Tl2CO3 (thallous carbonate) in #12, (0 0 1) face, 6.4 Å film
functional: DFT (r2SCAN)
electron affinity: 2.18 eV

CdSiN2(1 1 0) slab in #122, 6.7 Å film
functional: hybrid DFT (HSE06)
electron affinity: 3.60 eV

RbK2H2F(1 1 0) slab in #139, 11.2 Å film
functional: DFT (PBEsol)
electron affinity: 0.71 eV

RbMgCrBr6(11-20) slab in #149, 13.3 Å film
functional: HISS
electron affinity: 5.00 eV

InGeS3, neutral antisite Ge on the S sublattice (Ge_S) (site 3 of 3) in a sheet, 30-atom cell
functional: DFT (PBEsol)
remark: doubtful
electron affinity: 4.74 eV

BaAl2S4 (barium aluminum sulfide) in #97, (1 0 0) face, 7.7 Å film
functional: HSEsol+SOC
electron affinity: 2.56 eV

ordered CdS0.5Te0.5(11-20) slab in #160, 6.5 Å film
functional: WC
electron affinity: 3.92 eV

ordered Cd0.4Zn0.6Se(11-20) slab in #160, 4.1 Å film
functional: DFT (r2SCAN)
electron affinity: 3.47 eV

KNaHg2Br6(11-20) slab in #148, 10.7 Å film
functional: EV93
electron affinity: 3.74 eV

BaCaZn2Sn2(11-20) slab in #164, 4.7 Å film
functional: hybrid DFT (HSE06)
remark: doubtful
electron affinity: 2.97 eV

Al2NP(0 1 0) slab in #8, 3.5 Å film
functional: r2SCAN+D4
electron affinity: 2.99 eV

Y2ScAlN4(0 1 0) slab in #12, 6.5 Å film
functional: DFT (PBEsol)
remark: doubtful: the cells may differ in a second way, such as a distortion that only some of them made, so their differences needn't come from the stated change
electron affinity: 1.91 eV

Re2STe3 in P-1, sheet, 1 layer
functional: mTASK
electron affinity: 3.44 eV

GaAl4P4As in Cm, (010) surface, 3.9 Å film
functional: r2SCAN+D4
electron affinity: 3.65 eV

SrAuAs(1 1 0) slab in #109, 6.2 Å film
functional: DFT (LDA)
electron affinity: 3.42 eV

Cs2GeCl5Br in I4mm, (100) surface, 14.7 Å film
functional: hybrid DFT (HSE06)
electron affinity: 4.27 eV

In3Al2N2P3(11-20) slab in #160, 7.6 Å film
functional: optB88-vdW
electron affinity: 4.58 eV

NaNiO2 (sodium nickel dioxide) in #59, (0 1 0) face, 9.0 Å film
functional: r2SCAN+rVV10
electron affinity: 3.94 eV

AlP3(0001) slab in #166, 9.1 Å film
functional: DFT (PBEsol)
electron affinity: 5.16 eV

Sc2PBi(11-20) slab in #194, 3.8 Å film
functional: DFT (PBEsol)
electron affinity: 4.59 eV

CaS2O6 in #146, isolated sheet, 2 layers
functional: DFT (LDA)
remark: doubtful
electron affinity: 2.82 eV

LaBiO4, (001)-oriented film, about 10 Å thick (on the ordered crystal's own axes), with Se for the outermost O
functional: vdW-DF-cx
electron affinity: 5.59 eV

MgZn3Se3Te(11-20) slab in #156, 4.1 Å film
functional: DFT (r2SCAN)
electron affinity: 2.94 eV

PrTlTe2(11-20) slab in #166, 4.5 Å film
functional: DFT (r2SCAN)
electron affinity: 4.47 eV

La3NPBi(0 1 0) slab in #11, 6.5 Å film
functional: DFT (r2SCAN)
electron affinity: 2.20 eV

B2NP(1 1 0) slab in #26, 7.5 Å film
functional: HLE17
electron affinity: 4.83 eV

SnSeTe(0 1 0) slab in #62, 6.0 Å film
functional: hybrid DFT (HSE06)
remark: doubtful: this k-mesh is coarse for a metal
electron affinity: 4.41 eV

B4CO4(1 1 0) slab in #82, 4.0 Å film
functional: HISS
electron affinity: 3.21 eV

ScAgP2Se6, S on the Se site (S_Se) in a sheet, 1 in 18
functional: HISS
electron affinity: 3.61 eV

BaAgSF in P4/nmm, (100) surface, 16.8 Å film
functional: DFT (PBEsol)
electron affinity: 2.62 eV

CuGeO3 (copper metagermanate) in #14, (0 1 0) face, 6.8 Å film
functional: r2SCAN+D3(BJ)
electron affinity: 5.93 eV

KTlCl2(1 1 0) slab in #225, 10.6 Å film
functional: WC
electron affinity: 1.98 eV